Calculated properties

perovskite CaTiO3 with 1 Al for Ti and 1 F for O in 8 formula units (lowest arrangement found, stress-free, space group P1, pseudocubic axes a ≤ b ≤ c) was studied in r2SCAN+rVV10 (remark: not checked against measurements; includes local shifts around the defects), where its mean polar displacement of Ti along a equals 0.005 Å, its mean polar displacement of Ti along b equals 0.001 Å and its mean polar displacement of Ti along c equals 0.047 Å.
Gd-doped rutile TiO2 with 2 Gd replacing Ti and 1 O vacancy per 8 formula units (lowest in energy of the arrangements tried, relaxed to σij = 0, C2 space group, indexed on the ideal rutile cell with a ≤ b) was studied in DFT-LDA (remark: not checked against measurements; undoped rutile TiO2 comes out much too soft; includes local shifts around the defects), where its mean polar displacement of Ti along a equals 0.081 Å, its mean polar displacement of Ti along b equals 0.081 Å, its mean polar displacement of Ti along c equals 0.000 Å and its ionic polarization from formal charges equals 9.2 μC/cm².